| compound | symmetry | case | experimental value | method | remark | result |
|---|---|---|---|---|---|---|
| monoclinic Nb3WPd4Si4 | #6 | - | - | vdW-DF | - | average DOS within approximately ±0.4 eV of the Fermi level 0.527 states/eV per atom |
| tetragonal MnNi2Sb | #123 | P4/mmm ordered phase, 67% dissimilar pairs | - | LDA | - | average DOS within approximately ±0.4 eV of the Fermi level 0.826 states/eV per atom; near-EF spin polarization -26.89 %; maximum atom-resolved spin moment 2.371 Bohr magnetons; E − E(Fm-3m ordering) -1.248 meV atom⁻¹ |
| trigonal ordered Ge0.75Si1.25C | #156 | - | - | PBEsol | - | average DOS within approximately ±0.4 eV of the Fermi level 0.207 states/eV per atom |
| monoclinic ZrNbO4 | #11 | - | - | rSCAN | doubtful | average DOS within approximately ±0.4 eV of the Fermi level 0.537 states/eV per atom |
| cubic MgV4O8 | #216 | - | - | revPBE | - | average DOS within approximately ±0.4 eV of the Fermi level 0.484 states/eV per atom; near-EF spin polarization 61.37 %; maximum atom-resolved spin moment 1.065 Bohr magnetons |
| Zr6CoAlSb | P-6 | - | - | PBE | - | average DOS within approximately ±0.4 eV of the Fermi level 0.979 states/eV per atom |
| NaNiO2 | Cmcm | spins alternating (001) planes | - | PBEsol | doubtful: the average over energy may be far from the value at the Fermi level itself, and can even change the other way | average DOS within approximately ±0.4 eV of the Fermi level 0.340 states/eV per atom |
| trigonal Au3InGe4 | #164 | - | - | LAK | - | average DOS within approximately ±0.4 eV of the Fermi level 0.379 states/eV per atom |
| ZrTiV2O8 | Imm2 | - | - | PW91 | - | average DOS within approximately ±0.4 eV of the Fermi level 0.350 states/eV per atom; near-EF spin polarization 79.02 %; maximum atom-resolved spin moment 0.957 Bohr magnetons |
| antiperovskite Mn3ZnC | - | magnetic ordering: ferromagnetic | Mn3ZnC (cubic, Pm-3m): ordered moment 1.6 μB (for Mn, ferromagnetic cubic phase, between 233 K and 380 K) | LAK | - | average DOS within approximately ±0.4 eV of the Fermi level 0.388 states/eV per atom; near-EF spin polarization -7.91 %; maximum atom-resolved spin moment 3.372 Bohr magnetons |
| Ti2Pt2SSe7 | P3m1 | - | - | GFN1-xTB (tight binding) | doubtful: it relaxed to a cell whose proportions differ from the given one's by over 8% | average DOS within approximately ±0.4 eV of the Fermi level 0.886 states/eV per atom |
| hexagonal ZrV4C3 | #194 | at p = 5 GPa | - | rev-vdW-DF2 | - | average DOS within approximately ±0.4 eV of the Fermi level 0.698 states/eV per atom |
| AlBAs2 | P3m1 | - | - | optB88-vdW | - | average DOS within approximately ±0.4 eV of the Fermi level 0.288 states/eV per atom |
| Fe2AlO4 spinel | Fd-3m | -1.5% biaxial strain in the (111) plane | - | PBEsol | - | average DOS within approximately ±0.4 eV of the Fermi level 0.469 states/eV per atom; near-EF spin polarization -58.61 %; maximum atom-resolved spin moment 3.854 Bohr magnetons; total energy per atom referenced to zero strain 4.667 meV atom⁻¹; average of the two in-plane principal stresses (tension taken as positive) -4.803 GPa |
| Hf3CN2 | C2/m | - | - | r2SCAN | - | average DOS within approximately ±0.4 eV of the Fermi level 0.234 states/eV per atom |
| orthorhombic NbW2Mo2Si10 | #69 | +1.6% biaxial strain parallel to (100) | - | PBE | - | average DOS within approximately ±0.4 eV of the Fermi level 0.222 states/eV per atom |